Computed values

With transition-state theory on HSE06-D3(BJ)//r²SCAN+rVV10, we obtain for the reaction OH* + pyrrole → NC4H4* + H2O on amorphous HfO2 surface with an OH density of 6.7 nm⁻² (cell footprint 1.19 nm², gas pressure set to 10 Pa) (remark: r2SCAN+rVV10 missed its lab check on sticking probabilities; an approximate top, which may be no true saddle; one patch of a glass that a learned potential made) a log10(net TOF / s⁻¹) at 150 °C, without competing reactions of -2.0, a log10(net TOF / s⁻¹) at 250 °C, without competing reactions of -0.8, a log10(net TOF / s⁻¹) at 350 °C, without competing reactions of -0.1 and a log10(net TOF / s⁻¹) at 450 °C, without competing reactions of 0.5.
Calculations on an O atom (neighbours Ga at 1.90 Å (which has 4 O), Ga at 1.98 Å (5 O), In at 2.20 Å (5 O), In at 2.23 Å (5 O); 2.24 Å from the defect) at an O vacancy (charge +2; the missing O was bonded to 3 In; nearest metals In at 1.9 Å, In at 2.3 Å, In at 2.3 Å, Ga at 3.0 Å and Ga at 3.5 Å) in a-InGaZnO4 model prepared by cooling at 3 K/ps with LAK on r²SCAN geometries (remark: such values missed their lab check; a learned potential made the glass) yield a C_Q(¹⁷O) of -2.19 MHz and a ηQ of 0.30.
With scalar-relativistic ωB97M-V, we obtain for the Mo–Ir pair (neutral atoms, isolated) (lowest electronic state found, head-on collision, vs. center-of-mass energy) (remark: not checked against measurements; lacks spin-orbit coupling, which matters here) a distance of closest approach at 1 eV of 1.728 Å, a distance of closest approach at 3 eV of 1.671 Å, a distance of closest approach at 10 eV of 1.551 Å, a distance of closest approach at 30 eV of 1.387 Å and a distance of closest approach at 100 eV of 1.167 Å.
With transition-state theory with Eckart tunneling on ωB97M-V//ωB97X-D3(BJ), we obtain for the silyl-transfer reaction AlH(CH3)2 + SiHCl3 → AlH(SiCl3)(CH3) + CH4 in the gas phase (remark: not checked against measurements) a log10 of the fraction of collisions leading to reaction at 100 °C (high-pressure limit) of -22.4, a log10 of the fraction of collisions leading to reaction at 200 °C (high-pressure limit) of -18.9, a log10 of the fraction of collisions leading to reaction at 300 °C (high-pressure limit) of -16.5 and a log10 of the fraction of collisions leading to reaction at 400 °C (high-pressure limit) of -14.8.
Calculations on *SiI2CH3 → *CH3 + *SiI2 on the Si-terminated (10-12) facet of NbSi2 with optB88-vdW//rev-vdW-DF2 (remark: not checked against measurements; the surface itself rearranges) yield a reaction energy relative to isolated adsorbed species, without coadsorbate interactions of 0.03 eV.
With transition-state theory on HSE06-D3(BJ)//r²SCAN+rVV10, we obtain for the reaction O-H* + MoCp2H2 → O-MoH(C5H5)2* + H2 (MoCp2H2 = bis(cyclopentadienyl)dihydridomolybdenum) on amorphous WO3 with 4.1 OH per nm² (a model of tungsten's native oxide) (1.46 nm² cell, gas at 10 Pa) (remark: r2SCAN+rVV10 missed its lab check on sticking probabilities; an upper limit; from a constrained structure, not a true saddle; its electronic state is in doubt; one patch of a glass that a learned potential made; with estimated vibrations) a log10 of the first-order rate constant for reaction of the adsorbed species, in s⁻¹, at 250 °C of -13.2.
Calculations on SiCl4 adsorbed on bare tetragonal W2N(001), of the β-Mo2N type (coverage 0.68 per nm², reacted: split into Si (on W) and 4 × Cl (on W), 4 Si-Cl bonds opened) with rev-vdW-DF2 (remark: the same calculation in r2SCAN+rVV10 missed its lab check; the surface is metastable, as it has a lower form; other products may be lower) yield an E_ads for reactive adsorption from the gas phase (negative if exothermic) of -5.84 eV.
Calculations on H bound to the B vacancy in ZrB2 [P6/mmm] (hydrogen uptake from gaseous H2 at a site bordered by 1 B, counting the cost of creating the vacancy by moving one B to its elemental phase) with r2SCAN (remark: not checked against measurements) yield a solution energy without ZPE correction of 2.77 eV and a dissolution energy including zero-point vibrational energy of 2.83 eV.